DFT results

orthorhombic ordered AlAs₀.₅Sb₀.₅ (Pmm2) / PET-MAD-S 1.6 (machine-learned potential) / frequency of the lowest Γ-point optical mode (negative values denote imaginary frequencies) 52.51 cm⁻¹ / κl,avg (300 K) 26.17 W/mK / isotopically pure lattice thermal conductivity κ_pure at 300 K, averaged over x, y and z 26.54 W/mK
tetragonal CeSnO₄ (P4/mmm), biaxially strained by -4.5% in the (001) plane / r2SCAN / frequency of the lowest Γ-point optical mode (negative values denote imaginary frequencies) -305.1 cm⁻¹